We ran RPBE//rev-vdW-DF2 on SiFN(CH3)2* dissociation to N(CH3)2* and SiF* on the mixed Ni/Si termination of NiSi(010) (b < a < c setting) (remark: not checked against measurements) and found that its ΔE of reaction with adsorbates at infinite separation is 0.15 eV.
When the reaction Hf(CH3O)(MeCp)2(CH3)* + H* → Hf(CH3O)(MeCp)2* + CH4* on Hf/N-terminated HfN(100) is calculated with rev-vdW-DF2 (remark: this method puts whole depositions too far uphill), the ΔE of reaction with adsorbates at infinite separation is 0.02 eV.
When the reaction Pt(MeCp)(CH3)3* + O* → Pt(CH3)3* + cyclo[C(CH3)(O)CHCHCHCH]* on Pt(111) is calculated with rev-vdW-DF2 (remark: this method puts whole depositions too far uphill), the ΔE of reaction with adsorbates at infinite separation is -2.09 eV.
We ran rev-vdW-DF2 on r2SCAN+rVV10 geometries on the reaction Zr-O + HBr → Zr-Br + H-O of one molecule with one Zr-O bond in Zr2Al2O7 in non-crystalline form (one typical reaction site, bond length 2.17 Å, first shell of the attacked Zr: 8 O, of the leaving O: 1 Al and 2 Zr at 97° and 112° to the bond) (remark: the same calculation in r2SCAN+rVV10 missed its lab check on reaction energies; a learned potential made the glass; other bonds change too; the search is unsure in glasses with a metal; the molecule splits at another bond first; the attacked bond doesn't fully break) and found that its ΔrE relative to the infinitely separated molecule and glass, negative if exoergic is 2.38 eV.
We ran optB88-vdW//rev-vdW-DF2 on the reaction Cu(CH3C(O)CHC(CH2)O)* → Cu* + CH3C(O)CHC(CH2)O* on Al/Cu-terminated η2-CuAl(001) (axes b < c < a) (remark: this method puts whole depositions too far uphill) and found that its ΔE of reaction with adsorbates at infinite separation is -0.17 eV.
We ran r2SCAN+rVV10//rev-vdW-DF2 on the reaction SiCl2CH3* → SiClCH3* + Cl* on Si/Ti-terminated C54-TiSi2(131) (axes a < b < c) (remark: not checked against measurements) and found that its ΔE of reaction with adsorbates at infinite separation is -0.41 eV.
We ran optB88-vdW//rev-vdW-DF2 on the reaction TiCpCl* → TiCl* + (Cp)* on Si/Ti-terminated Ti5Si3(0001) (remark: this method puts whole depositions too far uphill; the program warned about an electronic state) and found that its ΔE of reaction with adsorbates at infinite separation is 0.31 eV.
We ran ωB97M-V//r2SCAN+rVV10 on the reaction H* + H* → H2(g) (recombinative desorption) at two bonded surface atoms (Sc-H and N-H) on otherwise unpassivated GaN(10-10) surface (1.32 nm² supercell) (remark: not checked against measurements) and found that its ΔE to the non-interacting products (reaction energy) is 1.09 eV, its ΔE_rxn (adsorbed products, before desorption) is 0.83 eV and its desorption energy E_des (gaseous product) is 0.26 eV.
We ran r2SCAN+rVV10//rev-vdW-DF2 on W(C6H6)2* → W(C6H6)* + C6H6* on W(110) (remark: this method puts whole depositions too far uphill; an adsorbate's ring lies on the surface, and has nearly left its metal) and found that its ΔE of reaction with adsorbates at infinite separation is -4.84 eV.
We ran optB88-vdW//rev-vdW-DF2 on HCOOH(ads) → CHOH(ads) + O(ads) on Mo(321) at a Cl precoverage of 7.2 nm⁻² (supercell area of 1.11 nm²) (remark: not checked against measurements; the layer rearranges into a higher form than its reference, and a lower one may exist) and found that its ΔE of reaction with adsorbates at infinite separation is -0.98 eV.
When the reaction HI* → H* + I* on Rh(111) precovered with 1.9 (MeCp) per nm² (supercell area of 1.57 nm²) is calculated with r2SCAN+rVV10//rev-vdW-DF2 (remark: not checked against measurements; a bond is so stretched that an adsorbate may be little more than its pieces; includes a transfer of charge that depends on the cell, and is probably overstated; the slab's lower magnetic state isn't used), the ΔE of reaction with adsorbates at infinite separation is -2.19 eV.
When the etch step ClF3(g) → ClF (near the surface, with no covalent bond to it) + 2 F (each on 1 Ge) (ClF3 breaking its Cl-F bond) on bare Ge(111), with adatoms and rest atoms (2×2) (cell area 1.66 nm²) is calculated with HSE06-D3(BJ)//r2SCAN+rVV10 (remark: not checked against measurements), the product energy minus the sum of the isolated reactant energies is -5.85 eV.
When Ru(CH3CH(CH2)CH3)F4* + H* → RuF4* + CH3CH(CH3)CH3* on the Al/Ru-terminated RuAl(110) surface is calculated with RPBE//rev-vdW-DF2 (remark: this method puts whole depositions too far uphill), the ΔE of reaction with adsorbates at infinite separation is -0.39 eV.
When dissociation of adsorbed AlClF into AlCl* and F* on Al-terminated ZrAl3(110) (D0₂₃ structure) is calculated with optB88-vdW//rev-vdW-DF2 (remark: this method puts whole depositions too far uphill), the ΔE of reaction with adsorbates at infinite separation is 0.32 eV.
When the reaction Si-O + CH3OH → Si-OCH3 + H-O of one molecule with one Si-O bond in amorphous SiO2 network averaging 1/6 OH group per Si atom (model stoichiometry Si36O75H6) (single reaction site picked for a low TS: breaking bond 1.63 Å, first shell of attacked Si 4 O, first shell of leaving O 2 Si, angle at leaving atom 138°) is calculated with r2SCAN on r2SCAN+rVV10 geometries (remark: the same calculation in r2SCAN+rVV10 missed its lab check on reaction energies; the glass is a bond-switching model), the ΔrE relative to the infinitely separated molecule and glass, negative if exoergic is -0.08 eV.
We ran rev-vdW-DF2 on Ir(COD)(Cp)(ads) → Ir(cyclo[CCHCHCHCH])(COD)(ads) + H(ads) on Ir(211) (cod: 1,5-cyclooctadiene) (remark: this method puts whole depositions too far uphill; an adsorbate's ring lies on the surface, and has nearly left its metal) and found that its ΔE of reaction with adsorbates at infinite separation is -1.48 eV.
We ran r2SCAN+rVV10 on the reaction Ga-O + HCl → Ga-Cl + H-O of one molecule with one Ga-O bond in Ga2O3 in non-crystalline form (minimum encountered when sampling such bonds) (remark: this method missed its lab check on reaction energies; a learned potential made the glass; the search is unsure in glasses with a metal; the attacked bond doesn't fully break) and found that its ΔrE relative to the infinitely separated molecule and glass, negative if exoergic is -1.69 eV.
We ran RPBE//r2SCAN+rVV10 on the reaction SiH3CH3(g) → SiH2CH3* + H* (dissociative adsorption) at two neighbouring top atoms (bare Si and bare Si) on 4H-SiC(0001), otherwise H-terminated (0.98 nm² supercell) (remark: not checked against measurements; its electronic state is in doubt) and found that its reaction energy with the separated reactants as the zero of energy, to the product is -2.19 eV.
When HI* decomposition into H* + I* on aluminum/nickel-terminated NiAl(110) with 7.5 I per nm² already adsorbed (supercell area of 0.94 nm²) is calculated with rev-vdW-DF2 (remark: not checked against measurements; the layer rearranges into a higher form than its reference, and a lower one may exist), the ΔE of reaction with adsorbates at infinite separation is -0.21 eV.
When the etch step (*Si)(*SiH)2SiI + I2(g) → (*SiH)2SiI2 + *SiI (I2 breaking the Si-Si back bond) on Si(110) with a single hydrogen atom chemisorbed on each first-layer silicon atom (cell area 1.25 nm²) is calculated with r2SCAN+rVV10 (remark: not checked against measurements; a ligand bridges two atoms, which the equation doesn't show; other bonds change too), the product energy minus the sum of the isolated reactant energies is 0.62 eV.
We ran PBE0-D3(BJ) on r2SCAN+rVV10 geometries on the reaction Si-Si + HCl → Si-Cl + H-Si of one molecule with one Si-Si bond in amorphous SiOₓ with x = 1.5 (modelled as Si44O66) (at one 2.31 Å bond picked as typical, with the attacked Si bonded to 1 O and 3 Si, and the leaving Si to 3 O and 1 Si at angles of 105°, 111° and 116° to the bond) (remark: the same calculation in r2SCAN+rVV10 missed its lab check on reaction energies; the glass is a bond-switching model) and found that its ΔrE relative to the infinitely separated molecule and glass, negative if exoergic is 0.29 eV.
We ran r2SCAN+rVV10 on the reaction C(CH3)3* → H* + CH2C(CH3)2(g) (β-hydride elimination; the group's β H atom goes to a surface As atom that is bonded to its site) at two bonded surface atoms (Ga-C(CH3)3 and bare As) on otherwise clean GaAs(111)A-2×2 (1.66 nm² cell) (remark: not checked against measurements) and found that its ΔE to the non-interacting products (reaction energy) is 1.84 eV, its ΔE_rxn (adsorbed products, before desorption) is 1.46 eV and its desorption energy E_des (gaseous product) is 0.38 eV.
We ran r2SCAN+rVV10//rev-vdW-DF2 on SiClCH2CHCH2* dissociation into CH2CHCH2* and SiCl* on the Co/Si-terminated CoSi2(110) surface (remark: not checked against measurements; the surface itself rearranges) and found that its ΔE of reaction with adsorbates at infinite separation is -0.22 eV.
When the fragmentation of surface-bound Mo(PF3)2 into surface-bound Mo(PF3) and PF3 on the (001) face of beta-Mo2N terminated by molybdenum and nitrogen is calculated with rev-vdW-DF2 (remark: this method puts whole depositions too far uphill), the ΔE of reaction with adsorbates at infinite separation is 0.40 eV.
When the reaction Al(N(CH3)2)2(EtCp)* → Al(N(CH3)2)(EtCp)* + N(CH3)2* on Al-terminated Ni2Al3(10-11) is calculated with RPBE//rev-vdW-DF2 (remark: this method puts whole depositions too far uphill; an adsorbate's ring lies on the surface, and has nearly left its metal), the ΔE of reaction with adsorbates at infinite separation is -0.55 eV.
When cyclo[CH2CH2CHCHCH2CHCHCH]* dissociating to cyclo[CH2CHCHCH2CHCHCHCH]* + H* on the θ-phase CuAl2(101) surface with Al/Cu termination is calculated with r2SCAN+rVV10//rev-vdW-DF2 (remark: not checked against measurements; the surface itself rearranges), the ΔE of reaction with adsorbates at infinite separation is 0.23 eV.
We ran rev-vdW-DF2//r2SCAN+rVV10 on the reaction Si-H* + SiH2(NEt2)2 → Si-SiH2(NEt2)* + HNEt2 (ligand exchange on a hydrogen-ended surface) on H-terminated Si0.5Ge0.5(100)-(2×1) with one H per dimer atom (1.22 nm² supercell) (remark: not checked against measurements; one random arrangement of the alloy; the by-product is still bonded) and found that its reaction energy from separated reactants to adsorbed products, before desorption is -0.04 eV and its desorption energy E_des (gaseous product) is 0.05 eV.
When the reaction Si-Si + H2S → Si-SH + H-Si of one molecule with one Si-Si bond in a-Si:H (10% H, H12Si108 cell) (one typical site, d(Si–Si) = 2.41 Å, attacked Si bound to 4 Si, leaving Si to 4 Si, ∠(attacked–leaving–neighbor) = 90°, 107°, 118°) is calculated with r2SCAN on r2SCAN+rVV10 geometries (remark: the same calculation in r2SCAN+rVV10 missed its lab check on reaction energies; a learned potential made the glass; some cells of the glass have a lower form), the ΔrE relative to the infinitely separated molecule and glass, negative if exoergic is 0.01 eV.
We ran optB88-vdW//rev-vdW-DF2 on the dissociation of SiH3Cl* into SiH3* and Cl* on the Si-terminated (112) surface of tetragonal WSi2 precovered with 14.5 Si/nm² (supercell area of 1.24 nm²) (remark: not checked against measurements; the surface itself rearranges; the layer rearranges into a lower form than its reference; an adsorbed state may be short-lived; the search may have missed a lower arrangement of the layer) and found that its ΔE of reaction with adsorbates at infinite separation is -1.70 eV.
When the reaction Hf(N(CH3)2)3(Cp)* → Hf(N(CH3)2)2(Cp)* + N(CH3)2* on Si-terminated HfSi(210) (axes b < c < a) is calculated with optB88-vdW//rev-vdW-DF2 (remark: this method puts whole depositions too far uphill), the ΔE of reaction with adsorbates at infinite separation is -1.45 eV.
When the reaction Y-O + NH3 → Y-NH2 + H-O of one molecule with one Y-O bond in Y2O3 in non-crystalline form (reaction at one typical 2.44 Å bond, where the attacked Y has 6 O ligands and the departing O binds 4 Y at 100°, 106° and 142° to that bond) is calculated with r2SCAN on r2SCAN+rVV10 geometries (remark: the same calculation in r2SCAN+rVV10 missed its lab check on reaction energies; a learned potential made the glass; other bonds change too; the search is unsure in glasses with a metal; the attacked bond doesn't fully break; counted from a lower form of the glass), the ΔrE relative to the infinitely separated molecule and glass, negative if exoergic is 0.74 eV.
We ran rev-vdW-DF2 on r2SCAN+rVV10 geometries on the reaction Si-O + HBr → Si-Br + H-O of one molecule with one Si-O bond in Si4O5N2 in non-crystalline form (averaged over 3 representative bonds) (remark: the same calculation in r2SCAN+rVV10 missed its lab check on reaction energies; a learned potential made the glass; at some sites the attacked bond doesn't fully break) and found that its ΔrE relative to the infinitely separated molecule and glass, negative if exoergic is 1.64 eV.